Calculated properties

[DFT-PBEsol] a 4-atom Ti cluster on monolayer WS2, lowest form found, unreacted with the surface (remark: the same calculation in r2SCAN+rVV10 missed its lab check; the intact adatom is only metastable; rests on an intact structure that is metastable against reacting with the surface): energy to remove one atom from the cluster as an isolated adatom = 1.15 eV
[r2SCAN+rVV10] m-WO3(001)-supported Mo_5 cluster (bare support), lowest form found, unreacted with the surface (remark: this method missed its lab check; an atom lies within the surface; may include a change of the surface itself; includes the cost of raising sunken adatoms to the surface; rests on an intact structure that is metastable against reacting with the surface): energy to remove one atom from the cluster as an isolated adatom = -0.25 eV
[RPBE] a 5-atom Mo cluster on bare NiAl(110), lowest form found, unreacted with the surface (remark: the same calculation in r2SCAN+rVV10 missed its lab check): energy to remove one atom from the cluster as an isolated adatom = 1.15 eV
[RPBE] cluster of 5 Zn atoms on the bare ZrN(100) surface, lowest form found, unreacted with the surface (remark: the same calculation in r2SCAN+rVV10 missed its lab check; a larger cell may hold a lower, longer shape; the program warned about an electronic state): energy to remove one atom from the cluster as an isolated adatom = 0.38 eV
[rev-vdW-DF2] a 4-atom Nb cluster on bare Si(100), with buckled dimers (p(2×2)), lowest form found, unreacted with the surface (remark: the same calculation in r2SCAN+rVV10 missed its lab check; may include a change of the surface itself; an atom lies within the surface; the intact adatom is only metastable; rests on an intact structure that is metastable against reacting with the surface; a cluster fell apart in this method; the flat form isn't level): energy to remove one atom from the cluster as an isolated adatom = 1.14 eV
[DFT-PBEsol] Mg4 cluster on Cu(100), lowest form found, unreacted with the surface (remark: the same calculation in r2SCAN+rVV10 missed its lab check; the program warned about an electronic state): energy to remove one atom from the cluster as an isolated adatom = 0.14 eV
[r2SCAN+rVV10] a 5-atom Mg cluster on hydroxylated monoclinic HfO2(-111), with 2.3 terminal OH and 2.3 bridging OH per nm², lowest form found, unreacted with the surface (remark: this method missed its lab check; may include a change of the surface itself): energy to remove one atom from the cluster as an isolated adatom = 0.20 eV
[DFT-PBEsol] Al_4/β-Si3N4(10-10), NH2 density 4.5 nm⁻², NH density 4.5 nm⁻², lowest form found, unreacted with the surface (remark: the same calculation in r2SCAN+rVV10 missed its lab check; may include a change of the surface itself; an atom lies within the surface): energy to remove one atom from the cluster as an isolated adatom = 1.86 eV